Calculated properties

Calculations on the aqueous species Si(C3H2O4)2(OH)(H2O)⁻ (octahedral, singlet, ligand bound by 4 carboxyl O; ligand, in any protonation state: malonate) with ωB97M-V/SMD//B3LYP-D4 with no outer waters yield a Si IAO atomic charge of 1.83 e, a mean intrinsic atomic orbital charge per malonate ligand of -1.26 e, a net IAO charge on coordinated hydroxide of -0.54 e, a sum of IAO atomic charges over the coordinated water molecule of 0.24 e and a max q_IAO(H) of 0.450 e.

With ωB97M-V/SMD//B3LYP-D4 with no outer waters, we obtain for the aqueous species Si(C6H5O3)(OH)4⁻ (trigonal bipyramidal, singlet, ligand bound by 1 phenolic O; ligand, in any protonation state: maltolate) a Si IAO atomic charge of 1.85 e, an intrinsic atomic orbital charge on the maltolate ligand of -0.59 e, an average net charge per OH⁻ ligand from IAO population analysis of -0.57 e and a max q_IAO(H) of 0.398 e.

Calculations on the aqueous species Si(H2SiO4)(OH)3⁻ (tetrahedral, singlet, ligand bound by 1 O, protonated at O ×2; ligand, in any protonation state: silicate) with ωB97M-V/SMD//B3LYP-D4 with no outer waters yield a Si IAO atomic charge of 1.95 e, a H2SiO4 ligand charge (IAO) of -1.38 e, an average net charge per OH⁻ ligand from IAO population analysis of -0.52 e and a max q_IAO(H) of 0.424 e.

With ωB97M-V/SMD//B3LYP-D4 with no outer waters, we obtain for the aqueous species Si(C2O4)2(OH)(H2O)⁻ (octahedral, singlet, ligand bound by 4 carboxyl O; ligand, in any protonation state: oxalate) a Si IAO atomic charge of 1.86 e, a mean intrinsic atomic orbital charge per oxalate ligand of -1.29 e, a net IAO charge on coordinated hydroxide of -0.53 e, a sum of IAO atomic charges over the coordinated water molecule of 0.25 e and a max q_IAO(H) of 0.458 e.

With ωB97M-V/SMD//B3LYP-D4 with no outer waters, we obtain for the water-solvated [Si(C6H6O7)(OH)2(H2O)] complex (trigonal bipyramidal, singlet, ligand bound by 1 alcohol O and 1 carboxyl O, protonated at carboxyl O ×2; ligand, in any protonation state: citrate) a Si IAO atomic charge of 1.89 e, an intrinsic atomic orbital charge on the citrate ligand of -1.17 e, an average net charge per OH⁻ ligand from IAO population analysis of -0.49 e, a sum of IAO atomic charges over the coordinated water molecule of 0.25 e and a max q_IAO(H) of 0.458 e.

Calculations on the [Si(C6H5O7)(OH)3]²⁻ dianion in the aqueous phase (trigonal bipyramidal, singlet, ligand bound by 1 alcohol O and 1 carboxyl O, protonated at carboxyl O; ligand, in any protonation state: citrate) with ωB97M-V/SMD//B3LYP-D4 with no outer waters yield a Si IAO atomic charge of 1.87 e, an intrinsic atomic orbital charge on the citrate ligand of -2.24 e, an average net charge per OH⁻ ligand from IAO population analysis of -0.54 e and a max q_IAO(H) of 0.406 e.

Calculations on the [SiO2(C2H3O2)(OH)]²⁻ dianion in the aqueous phase (tetrahedral, singlet, ligand bound by 1 carboxyl O; ligand, in any protonation state: acetate) with ωB97M-V/SMD//B3LYP-D4 with no outer waters yield a Si IAO atomic charge of 1.77 e, an intrinsic atomic orbital charge on the acetate ligand of -0.67 e, an average oxo ligand charge (IAO) of -1.27 e, a net IAO charge on coordinated hydroxide of -0.56 e and a max q_IAO(H) of 0.398 e.

Calculations on the water-solvated [Si(C7H5O3)(OH)3] complex (tetrahedral, singlet, ligand bound by 1 carboxyl O, protonated at phenolic O; ligand, in any protonation state: salicylate) with ωB97M-V/SMD//B3LYP-D4 with no outer waters yield a Si IAO atomic charge of 1.98 e, an intrinsic atomic orbital charge on the salicylate ligand of -0.55 e, an average net charge per OH⁻ ligand from IAO population analysis of -0.48 e and a max q_IAO(H) of 0.434 e.

Calculations on the aqueous species Si(C4H4O6)(OH)3⁻ (trigonal bipyramidal, singlet, ligand bound by 1 alcohol O and 1 carboxyl O, protonated at alcohol O and carboxyl O; ligand, in any protonation state: L-tartrate) with ωB97M-V/SMD//B3LYP-D4 with no outer waters yield a Si IAO atomic charge of 1.87 e, an intrinsic atomic orbital charge on the L-tartrate ligand of -1.27 e, an average net charge per OH⁻ ligand from IAO population analysis of -0.53 e and a max q_IAO(H) of 0.427 e.